Computed values

| Formula | Symmetry | System | Functional | Remark | Result | expt. |
|---|---|---|---|---|---|---|
| Ti2Cu | I4/mmm | - | DFT (r2SCAN) | - | density of states within about 0.4 eV of the Fermi level 0.652 states/eV per atom | - |
| MnFe2CoNi2 | P2/m | (001)-oriented surface, 6.1 Å film | PET-OMat-S (machine-learned potential) | - | surface energy 1.9 J/m² | - |
| GaAlP2 | R3m | (11-20)-oriented surface, 5.8 Å film | DFT (PBE) | - | surface energy 0.9 J/m² | - |
| MoPt2 | Immm | neutral Mo vacancy, 27-atom cell, Pt-rich | DFT (r2SCAN) | - | defect formation energy 1.4 eV | - |
| Cu3Sn | P63/mmc | - | DFT (LDA) | - | density of states within about 0.4 eV of the Fermi level 0.253 states/eV per atom | - |
| RuIr | P4/mmm | (110)-oriented surface, 9.5 Å film | DFT (PBE) | - | density of states within about 0.2 eV of the Fermi level 1.193 states/eV per atom | - |
| 2H-SnS2 | - | sheet, 1 layer | HSEsol | - | ionization potential 7.4 eV | SnS2 (P-3m1): ionisation energy = 6.54 eV |
| rock-salt NaCl | Fm-3m | - | DFT (PBE) | - | lattice constant a 5.704 Å | a = 5.63 Å (X-ray diffraction) |
| Zr3Ta2C5 | R-3m | (100)-oriented surface, 11.2 Å film | DFT (PBEsol) | - | density of states within about 0.2 eV of the Fermi level 0.475 states/eV per atom | - |
| CoPI | Pca21 | sheet, 1 layer | rev-vdW-DF2 | doubtful: the cells may differ in a second way, such as a distortion that only some of them made, so their differences needn't come from the stated change | energy of formation -0.2 eV per atom | - |
| Sb8Se5STe6 | P1 | sheet, 1 layer | PBE+D3(BJ) | doubtful | electron affinity 4.7 eV | - |
| Na2TaNbO6 | P4/m | - | DFT (PBEsol) | - | mean electron mass 0.41 electron masses | - |
| Hf3Zr2N5 | C2/m | N-site O (ON) (site 3 of 3), 20% O | DFT (PBEsol) | - | density of states within about 0.4 eV of the Fermi level 0.329 states/eV per atom | - |
| SnCuO2 | Cm | sheet, 2 layers | DFT (LDA) | - | cleavage energy 0.4 J/m² | - |
| BiSb3Se4Te2 | - | sheet | HSE06@PBE | - | computed widest gap near the Fermi level 1.326 eV; computed gap between filled and empty levels 1.326 eV | - |
| MoReS4 | Pm | sheet, 1 layer | PBE+D3(BJ) | - | cleavage energy 0.6 J/m² | - |
| Zn2SSe | P3m1 | (11-20)-oriented surface, 7.8 Å film | PBE+D4 | doubtful: it includes the strain energy of another functional's geometry | surface energy 0.5 J/m² | - |
| Ag5Pb2O6 | P-31m | neutral Ag-on-Pb antisite, 26-atom cell, from the pure elements | PET-OMat-S (machine-learned potential) | - | defect formation energy 2.8 eV | - |
| rock-salt ScS | Fm-3m | (001) surface, 10.3 Å film | DFT (LDA) | doubtful: it includes the strain energy of another functional's geometry | surface energy 0.8 J/m² | - |
| In4GaBi5 | I-4m2 | (100)-oriented surface, 7.2 Å film | WC | doubtful: it includes the strain energy of another functional's geometry | surface energy 0.4 J/m² | - |
| ZnSe | I-4m2 | In substituting for Zn, under -1% of biaxial strain in the (001) plane, 25% In | TPSS | - | computed widest gap near the Fermi level 0.571 eV; computed gap between filled and empty levels 0.000 eV | undoped ZnSe (zincblende, F-43m): band gap = 2.7 eV (298 K) |
| HfTiSi2 | P21/m | (010)-oriented surface, 3.7 Å film | DFT (r2SCAN) | - | density of states within about 0.2 eV of the Fermi level 0.585 states/eV per atom | - |
| GeSi3C3Sn | P3m1 | neutral vacant C site (VC) (next to 4 Si), 32-atom cell, from the pure elements | DFT (PBEsol) | doubtful: it includes the strain energy of another functional's geometry | defect formation energy -0.8 eV | - |
| CdZnSSe | P3m1 | (11-20) surface, 4.1 Å film | HSE06@PBE | - | ionization potential 6.9 eV | - |